DFT results

Formula	Symmetry	System	Theory	Result
rhombohedral HgCaO$_2$	R$\bar{3}$m	-	DFT (r2SCAN)	average phonon frequency of the Ca atoms 226 1/cm; average phonon frequency of the Hg atoms 94 1/cm; average phonon frequency of the O atoms 398 1/cm
trigonal Pt$_2$TlS$_3$	P$\bar{3}$m1	at 600 K	DFT (r2SCAN)	third-order anharmonic force in classically sampled thermal configurations as a percent of the harmonic force 22; percentage contribution of four-phonon processes to the scattering of heat-carrying phonons 20; off-diagonal contribution to lattice thermal conductivity in percent 15
hexagonal tungsten sulfoselenide (WSeS)	P$\bar{6}$m2	-	HSE06 with spin–orbit coupling	number density of carriers of each sign without doping at 600 K 5.4e+15 per cm³; number density of carriers of each sign without doping at 900 K 2.2e+17 per cm³
rhombohedral NbFeMn$_2$O$_6$	R3	-	r2SCAN+U	average phonon frequency of the Mn atoms 188 1/cm; average phonon frequency of the Fe atoms 237 1/cm; average phonon frequency of the Nb atoms 241 1/cm; average phonon frequency of the O atoms 411 1/cm